Calculated properties

formula	symmetry	case	method	remark	result
heavily doped AlSb (F-43m) with 3.12% substitution of Sb by O ([O] = 5.4×10²⁰ cm⁻³)	-	periodic neutral dopants, r2SCAN+rVV10 lattice of the undoped material, dopant site symmetry 3m, SOC not included	LAK on r²SCAN geometries	not checked against measurements; other states lie between the host-like edges	computed change in the gap between the host-like VBM and CBM on doping 0.065 eV
heavily doped BAs (F-43m) with 1.56% substitution of B by Mg ([Mg] = 5.7×10²⁰ cm⁻³)	-	periodic neutral impurities, r2SCAN lattice of the undoped host, spin-orbit coupling neglected	TASK on r²SCAN geometries	not checked against measurements	dopant-induced energy shift of the lowest-lying state split from the valence-band edge -0.642 eV; spectral weight in the lowest-energy level arising from valence band edge splitting 16 %; shift caused by doping in the second lowest of the levels split from the top of the valence band 0.170 eV; Bloch spectral weight of the second level of the split VBM in order of increasing energy 82 %
amorphous oxide of Ga and Zn in the atomic ratio 5:1	-	Ga atom (bonded to 6 O at 1.89 to 2.11 Å), pristine, quenched model 5	HSE06 on r²SCAN geometries	such values missed their lab check; a learned potential made the glass	nuclear quadrupole coupling constant C_Q of ⁷¹Ga 18.0 MHz
BN	F-43m	vacant B site next to O incorporated on the N sublattice (VB–ON), charge 0, spin 1, about C3v symmetry, nucleus: B with 4 N at 1.56 Å, 2.89 Å from the atom with the most spin, mean of 3 alike	PBEsol on HSE06 geometries	-	¹¹B Fermi contact term A_iso -0.98 MHz; A_dip(¹¹B) (A∥ = A_iso + 2A_dip) 0.34 MHz; e²qQ/h for ¹¹B -0.04 MHz; spin density integrated over the atom's Voronoi cell -0.001 electrons
zircon-type ZrSiO4	-	Ca incorporated on the Si sublattice (CaSi)	DFT (r2SCAN)	this charge state isn't settled	m_loc(Ca), q = +3, PAW-sphere projection 0.00 μB; m_loc(Ca), q = +1, PAW-sphere projection 0.00 μB
reaction of aqueous HF2⁻ with Si(SiH3)3-Cl (a cluster model of Si after halogen etching) that breaks the Si-Cl bond	-	3 additional explicit water molecules, 1 M etchant, associative mechanism	r²SCAN-D4/SMD//B3LYP-D4	this method missed its lab check; no saddle was found, so a constrained structure stands in for it	Gibbs free energy of TS2 (Si–Cl bond cleavage) relative to the separated reactants at 25 °C -7.1 kJ/mol
TaSi2	P6222	K diffusion via vacancies, substituting for Si, as a complex with a vacant Si site	PBEsol on r²SCAN geometries	not checked against measurements	solute–vacancy binding energy (positive = attractive) 2.00 eV
first reaction intermediate formed when the HF2⁻ ion cleaves the In-O bond of InCl2(H2O)-OIn(OH)2(H2O) (a model cluster for In2O3) in aqueous solution	-	3 further explicit waters, etchant at 1 mol/L, a path on which the metal first binds the new group; at this point: with the bond whole and a new group other than water on the metal	ωB97M-V/SMD//B3LYP-D4	-	Wiberg bond order between the central In and the leaving O 0.34; partial charge on the central In from IAO population analysis 1.34 e; leaving O atom charge (IAO) -0.91 e; In-F Wiberg bond order (new bond) 0.35
single O vacancy near where HfO2 meets the Ga-terminated (001) face of GaAs	-	0.1 Å into the GaAs from interface 1, the upper cation-terminated (001) face of GaAs against HfO2, total charge 0, reaction: the O vacancy + H2 → 2 H on its cations	r²SCAN+rVV10 + transition-state theory with a kT/h prefactor	one path at one site in one model; the products have a lower arrangement; not checked against measurements	base-10 logarithm of the reverse rate constant (s⁻¹) including zero-point energy at 125 °C -0.4; base-10 logarithm of the reverse rate constant (s⁻¹) including zero-point energy at 400 °C 5.3
reaction Rh(CH2CHCH2)3* + O* → Rh(CH2CHCH2)2* + CH2CHCH2O* on Rh(111) precovered with 5.7 CO per nm²	-	supercell area of 1.57 nm²	r²SCAN+rVV10//rev-vdW-DF2	the same calculation in rev-vdW-DF2 missed its lab check on clean surfaces' barriers; an adsorbed state may be short-lived; the barrier may be too low, as DFT didn't follow the whole path; DFT didn't follow the whole path; the slab's lower magnetic state isn't used	ETS − EIS, with the reactants adsorbed separately as the initial state 1.69 eV
fluorinated bixbyite In2O3(111) with 3.4 F/nm²	-	ligand transfer F* + AlH(CH3)2 → H* + AlF(CH3)2, which hands H to a top In atom (originally bonded to 3 O and 3 F), 1.78 nm² supercell	rev-vdW-DF2//r²SCAN+rVV10	not checked against measurements	energy of reaction between the separated reactants and the separated products -0.43 eV; reaction energy to the adsorbed products, referenced to the separated reactants, excluding desorption -1.56 eV; E_des(product) 1.12 eV
hexagonal La2O3	-	vacant O site next to Y incorporated on the La sublattice (VO–YLa), charge state -2, at the O site with 6 La neighbors at 2.73 Å	DFT (r2SCAN)	leaves out electrons in basins with no nucleus	net Bader charge of one oxygen atom located 3.3 Å from the center of the defect, for the higher-valued of 2 kinds of site there -1.38 e; net Bader charge of one oxygen atom located 3.6 Å from the centre of the defect -1.41 e; net Bader charge of one oxygen atom located 3.7 Å from the centre of the defect -1.38 e; net Bader charge of one lanthanum atom located 4.2 Å from the centre of the defect 1.95 e; net Bader charge of one oxygen atom located 4.2 Å from the centre of the defect -1.38 e; Bader charge of one La atom 4.3 Å from the defect center (lower value of the 2 types at that distance) 1.93 e
YCl2I···AlClI2 product complex formed by gas-phase ligand exchange between YCl3 and AlI3	-	spin multiplicity 1	ωB97X-D3(BJ)	-	S_rel (298 K, 1 bar, separated reactants as zero) -169.4 J/(mol K); bond length d_Y–I of the additional bond between the two reacting species 2.99 Å; Y–I Mayer BO (additional inter-reactant bond) 0.58; bond length d_Cl–Al of the additional bond between the two reacting species 2.20 Å; Cl–Al Mayer BO (additional inter-reactant bond) 0.84; net charge of the first reactant fragment from Hirshfeld population analysis 0.02 e
amorphous La2Si2O7	-	one H2 molecule, at one cell's bottleneck, in a ring of 2 La, 3 Si and 5 O atoms, centred 0.85 Å from the nearest atom of the undisturbed glass, closest contact H to O 2.03 Å	r²SCAN on r²SCAN+rVV10 geometries	not checked against measurements; a learned potential made the glass; bonds of the glass change	permeation barrier (highest point on the lowest-barrier path through the glass, relative to the free gas) 1.13 eV; percolation barrier for diffusion through the glass, measured from the deepest site 1.12 eV
TiAlN2	I41/amd	Be on Al's site, an ordered alloy	DFT (r2SCAN)	not checked against measurements	heat of solution of beryllium (references: bulk Be and bulk Al) 0.88 eV
Ir(acac)3/Ir(100)	-	acac: acetylacetonate	detailed balance with unit sticking on r²SCAN+rVV10//rev-vdW-DF2	the same calculation in rev-vdW-DF2 missed its lab check on binding energies	log10 of the desorption rate constant in s⁻¹ at 200 °C -19.4; log10 of the desorption rate constant in s⁻¹ at 300 °C -12.1; log10 of the desorption rate constant in s⁻¹ at 400 °C -7.0
Ni3Si	Pm-3m	interstitial I atom (I_i), most stable site, I takes a site of Si and pushes that atom out, I next to 12 Ni, host Ni/Si displaced off the lattice sites	DFT (r2SCAN)	rough, from a coarse k-mesh	relaxation volume 32.1 Å^3
intermediate of the gas-phase ligand exchange Mo((CH3)3CN)2Cl2 + AlH3 → MoH((CH3)3CN)2Cl + AlH2Cl	-	total spin 0, having both the existing and the new bonds	ωB97X-D3(BJ)	-	r(Mo–Cl) of the scissile bond 2.59 Å; bond order (Mayer) of the Mo–Cl bond broken on going from reactants to products 0.46; r(Al–H) of the scissile bond 1.72 Å; bond order (Mayer) of the Al–H bond broken on going from reactants to products 0.42; molybdenum–hydrogen distance for the bond that the reaction forms 1.81 Å; Mayer bond index of the Mo-H bond that the reaction creates 0.46
Al(Me-amd)(CH3)2 adsorbed on Al/Ni-terminated NiAl(110)	-	Me-amd: N,N'-dimethylacetamidinate	optB88-vdW//rev-vdW-DF2	the same calculation in rev-vdW-DF2 missed its lab check on binding energies	G_ads (harmonic), 10 Pa, 200 °C 0.20 eV
Ti2AlN	P63/mmc	Sb diffusion via vacancies, substituting for Al, as a complex with a vacant Al site	PBEsol on r²SCAN geometries	the same calculation in r2SCAN missed its lab check	Ea for diffusion at constant cv 0.40 eV
outward H diffusion at Mo3Si(110) (Si-terminated)	-	H_sub → H_ads between lowest-energy sites, starting depth ≤ 2.15 Å, weakest-bound of 7 adatoms per cell (10.3 nm⁻²), the rest coadsorbed	r²SCAN+rVV10 on rescaled rev-vdW-DF2 geometries	not checked against measurements; a lower route may have been missed	Ea (overall, without ZPE) 0.42 eV
reaction Ru(acac)3(g) + 7/3 BH3(g) → Ru(s) + 7/3 BH2OC(CH3)(CHC(CH3)(O))(g) + 4/3 C2H4(g) + 2/3 CO2(g) + 5/6 H2(g)	-	acac: acetylacetonate	r²SCAN+rVV10//rev-vdW-DF2	this method missed its lab check, putting depositions too far uphill	electronic energy of reaction -3.95 eV; free energy of reaction, ΔGr, at 200 °C and a partial pressure of 1 bar for each gas -5.22 eV; free energy of reaction, ΔGr, at 300 °C and a partial pressure of 1 bar for each gas -5.49 eV; free energy of reaction, ΔGr, at 400 °C and a partial pressure of 1 bar for each gas -5.75 eV
amorphous InGaZnO4 with 6.9 OH/nm²	-	band of the symmetric Ga-C stretch of CH3 bonded to Ga (one mode per cell) at the reacting site before the step O-GaMe2* + H2O → O-GaMe(OH)* + CH4 (earlier: GaMe3 binds at O-H and loses Me as CH4), 1.2 nm² surface cell	rev-vdW-DF2	not checked against measurements; one small patch, and a learned potential made the glass	per-cell infrared absorption intensity for light polarized normal to the surface 13 km/mol
ordered ZnSe0.25S0.75	P-43m	interstitial O atom (O_i), chemically ordered alloy	DD-RSH-CAM	a lower state may be missing; this method missed its lab check on levels	ZPL (e⁻ capture at q = +1) 2.99 eV; lattice reorganization energy λ (e⁻ capture, initial q = +1) 0.70 eV; ⟨ħω⟩ (e⁻ capture, initial q = +1) 69 meV; Huang–Rhys factor (lower bound) for electron capture in the +1 charge state 10.2; classical CC-diagram barrier to nonradiative electron trapping by a defect of charge +1 1.87 eV; Eem (radiative e⁻ capture, initial charge +1) 2.29 eV